Simulation summary

crystal  symmetry  system  method  remark  result
wurtzite zinc oxide  -  complex of aluminum at the zinc position and copper at the zinc position, charge +1, Cs symmetry, local vibrational mode: the 2nd highest of 7  DFT-r2SCAN  -  proportion of the vibrational mode's kinetic energy localised on the aluminum of the defect 0.39; fraction of the mode's kinetic energy on an O atom 1.79 Å from the defect's Al (larger fraction of 2 such atoms) 0.28; fraction of the mode's kinetic energy on an O atom 1.79 Å from the defect's Al (smaller fraction of 2 such atoms) 0.26; angle of the mode eigenvector to the crystallographic c axis at the defect's aluminum atom 90 °
gas-phase ligand exchange W((CH3)3CN)2(N(CH3)2)2 + AlH3 → WH((CH3)3CN)2(N(CH3)2) + AlH2(N(CH3)2)  -  -  PW6B95-D3(BJ)//ωB97X-D3(BJ) (ωB97X-V for some structures)  not checked against measurements  enthalpy change at 298 K from the separated reactants to the singlet activated complex of step 2 of 2 -108.5 kJ/mol
α-quartz silica  P3221  complex of aluminum at the silicon position and carbon at the silicon position, overall spin moment 1 μB when the defect charge is 0, 0 μB when it is -1  DD-r2SCAN  the carrier changes its orbital on the way; one vibration describes it poorly; such barriers missed their lab check, and real ones can be far lower  Marcus hole-capture barrier, q = -1 0.23 eV
clean Re(0001) single-crystal surface  -  ordered monolayer of the thiol C8H18S (R-SH → RS* + ½ H2, R = octyl), surface density 5.08 molecules per nm², 1 in each cell  optB88-vdW on rev-vdW-DF2 geometries  this kind of calculation missed its lab check; such changes were mostly too negative; noisy by about 0.05 eV  change in work function after coating (Δφ) -1.67 eV